First-principles data

When Fe2TiSr3O9 (space group P4/mmm, #123) (uniaxially strained by +1.6% along [110]) is calculated with DFT (r2SCAN), the volume is 11.6 Å³/atom.